Calculated properties

Crystal	Symmetry	Functional	Result
Na₂PbOsO₆ (sodium lead osmium oxide)	#12	r2SCAN meta-GGA	states at Fermi level with spin-orbit coupling 0.006 per eV per atom
TaFeGa	Imma	r2SCAN meta-GGA	nearest neighbours (Fe–Fe) 2.44 Å; nearest neighbours (Fe–Ga) 2.47 Å; nearest neighbours (Ta–Ga) 2.87 Å